Calculated properties

At the HSE06 level, NiMn (space group No. 123) (cell parameters taken from MnCu) (remark: doubtful: the cells may be in different spin or electronic states, so their differences needn't come from the stated change) shows a net magnetization of 0.06 Bohr magnetons per atom.
At the r2SCAN level, B5NAs4 (space group No. 44) shows a formation energy from the elements of -0.03 eV/atom.
According to MACE-MPA-0+D3(BJ) (machine-learned potential), Na2YSbTe4 (space group P2/m) has a V/N of 30.2 Å^3/atom.
At the r2SCAN level, CrCoPt2 (space group P4/mmm) shows a calculated density of 14.80 g/cc and a ⟨dNN⟩ of 2.683 angstrom.
According to r²SCAN+SOC, Al2ZnCu4Hf (space group No. 123) has a formation energy from the elements of -0.22 eV/atom.
At the HSE06 level, ruthenium dinitride (space group No. 58) (uniaxial ε_[001] = +4.5%, ε⊥ = 0) shows a density of electronic states g(E) within roughly 0.2 eV on either side of the Fermi level of 0.210 states/eV per atom, an E_strain of 23.25 meV per atom and a σ (uniaxial, tension positive) of 18.46 GPa.
According to optPBE-vdW, ZnCdMgS3 (space group No. 44) has a computed energy gap of 1.87 eV.
At the PBEsol level, SnLi2N2 (space group No. 164) shows a V/N of 10.0 Å^3/atom.
At the HSE12+SOC level, ZrNbN (space group No. 129) (cell parameters taken from NbMoN) shows a computed energy gap of 0.00 eV.
According to LDA, chalcopyrite CuGaS2 (space group I-42d) has a formation energy from the elements of -0.70 eV/atom.
According to LDA, Cd4SSe2Te (space group No. 156) has a V/N of 27.5 Å^3/atom.
At the r²SCAN+SOC level, Al7Rh (space group No. 123) shows a density of electronic states g(E) within roughly 0.2 eV on either side of the Fermi level of 0.323 states/eV per atom.